Calculated properties

crystal & space group & functional & remark & net moment [μB/atom] \\
\hline
AgBiOS & #129 & r2SCAN & - & 0.00 \\
elpasolite Rb$_2$NaYF$_6$ & - & r2SCAN & - & 0.00 \\
Al$_2$VO$_4$(PO$_4$) & #17 & r2SCAN+U & - & 0.00 \\
Cs$_3$Mn$_2$F$_9$ & #5 & r2SCAN+U+rVV10 & the magnetic order is undecided & 0.57 \\
Ca$_2$BN$_2$Cl & #166 & PBEsol & - & 0.00 \\
HgIn2S4 & Fd-3m & r2SCAN & - & 0.00 \\
Pb$_2$Fe$_2$O$_5$ & #43 & r2SCAN+U & - & 0.00 \\
YCrO4 & I41/amd & r2SCAN & - & 0.17 \\
Sm$_2$Cu$_2$Cd & #127 & r2SCAN & 4f moments left out & 0.00 \\
Cs$_2$TlSrBr$_5$ & #4 & r2SCAN & - & 0.00 \\
Cs$_2$SCl$_4$ & #123 & PBE & - & 0.00 \\
Cs2AgInBr6 & P4/mmm & HSEsol & - & 0.00 \\